DFT results

We ran r2SCAN meta-GGA on an O atom (bonded to 1 In, 1 Ga and 1 Zn; 2.66 Å from the defect) at interstitial H (charge -1; as a hydroxyl; nearest metals In at 2.5 Å, In at 2.7 Å, Zn at 2.8 Å, In at 2.8 Å and In at 3.1 Å) in low-density a-InGaZnO4 (ρ = 5.24 g/cm³) (remark: not checked against measurements; a learned potential made the glass; metals trap two of the electrons, and in HSE06 such forms are almost never as stable as charge +1; includes a lasting rearrangement of the glass; without the cell's charged background, about 0.2 eV higher per unit of positive charge; with the core hole its sign may differ) and found that its initial-state chemical shift of the O 1s binding energy from its mean in the defect-free film is 0.47 eV and its defect-induced initial-state shift in the O 1s binding energy of the same atom is 0.01 eV.